monoclinic Na₃La₂PuTe₆ [C2/m] by r²SCAN+rVV10 → closest Pu–Te contact distance 3.16 Å, closest La–Te contact distance 3.22 Å, closest Na–Te contact distance 3.23 Å
triclinic C₁₆H₂₀N₆O₈Zn [P-1] by r²SCAN+rVV10 → closest O–H contact distance 0.97 Å, closest N–H contact distance 1.04 Å, closest C–H contact distance 1.08 Å, closest C–O contact distance 1.26 Å, closest C–N contact distance 1.32 Å, distance between nearest carbon atoms 1.37 Å
monoclinic MnTeSe₄ [P2/m] by r²SCAN+rVV10 → closest Mn–Se contact distance 2.53 Å, closest Te–Se contact distance 2.77 Å
orthorhombic Ni₂GeSe₄ [Pnma] by r²SCAN → closest Ge–Se contact distance 2.36 Å, closest Ni–Se contact distance 2.45 Å
La7Co2Bi3 [Cmmm] by r²SCAN+rVV10 → closest La–Co contact distance 2.49 Å, closest La–Bi contact distance 3.49 Å
trigonal HfV₈W₃ [P3m1] by r²SCAN → distance between nearest vanadium atoms 2.45 Å, closest V–W contact distance 2.82 Å, closest Hf–V contact distance 2.93 Å
cubic HfIr₂Zn [Fm-3m] by r²SCAN → closest Hf–Ir contact distance 2.71 Å, closest Ir–Zn contact distance 2.71 Å
SrCu6Si2 [P4/mmm] by r²SCAN → closest Cu–Si contact distance 2.39 Å, distance between nearest copper atoms 2.49 Å, closest Sr–Si contact distance 3.20 Å
monoclinic MgSO₄·4H₂O [P2₁/c] by r²SCAN+rVV10 → closest H–O contact distance 0.97 Å, closest S–O contact distance 1.47 Å, closest Mg–O contact distance 2.03 Å
monoclinic Ba₃Al₂Sb₄ [C2/m] by r²SCAN+rVV10 → closest Al–Sb contact distance 2.65 Å, closest Ba–Sb contact distance 3.42 Å
tetragonal CaPt₂AlSn [P4/nmm] by r²SCAN → closest Pt–Al contact distance 2.53 Å, closest Pt–Sn contact distance 2.66 Å, closest Ca–Pt contact distance 3.26 Å
hexagonal Y₅ScIn₃ [P-62m] by r²SCAN → distance between nearest scandium atoms 3.01 Å, closest Y–In contact distance 3.07 Å, distance between nearest yttrium atoms 3.21 Å
rhombohedral Y₈Pt₃AsTe₄ [R-3m] by r²SCAN+rVV10 → closest Y–Pt contact distance 2.83 Å, closest Y–As contact distance 2.90 Å, closest Y–Te contact distance 3.11 Å
cubic Ti₃VIr [Pm-3m] by r²SCAN → closest Ti–Ir contact distance 2.66 Å, closest Ti–V contact distance 2.73 Å, distance between nearest titanium atoms 2.80 Å
tetragonal Sc₂AgZn₂ [P4/mbm] by r²SCAN → distance between nearest zinc atoms 2.57 Å, closest Sc–Zn contact distance 2.75 Å, closest Ag–Zn contact distance 2.77 Å
tetragonal Sr₂MgPd₃Ge₄ [P-4m2] by r²SCAN → closest Pd–Ge contact distance 2.53 Å, closest Mg–Ge contact distance 2.66 Å, closest Sr–Ge contact distance 3.33 Å
tetragonal BaCo₂N₂ [I4/mcm] by r²SCAN → closest Co–N contact distance 1.74 Å, closest Ba–N contact distance 3.19 Å
EuNi4B [P6/mmm] by r²SCAN → closest Ni–B contact distance 2.02 Å, distance between nearest nickel atoms 2.48 Å, closest Eu–Ni contact distance 2.88 Å
rhombohedral Hf₈C₅N₃ [R-3m] by r²SCAN → closest Hf–C contact distance 2.29 Å, closest Hf–N contact distance 2.31 Å
Sr5NbN5 [Pbcm] by r²SCAN → closest Nb–N contact distance 1.94 Å, closest Sr–N contact distance 2.51 Å
orthorhombic Ti₂IBr₃ [Pmn2₁] by r²SCAN+U+rVV10 → closest Ti–Br contact distance 2.72 Å, closest Ti–I contact distance 2.90 Å
hcp Eu by r²SCAN → distance between nearest europium atoms 3.90 Å
Ti4In2CN [P-3m1] by r²SCAN → closest Ti–N contact distance 2.10 Å, closest Ti–C contact distance 2.12 Å, closest Ti–In contact distance 2.99 Å
orthorhombic Rb₂Se₃ [Cmc2₁] by r²SCAN+rVV10 → distance between nearest selenium atoms 2.39 Å, closest Rb–Se contact distance 3.37 Å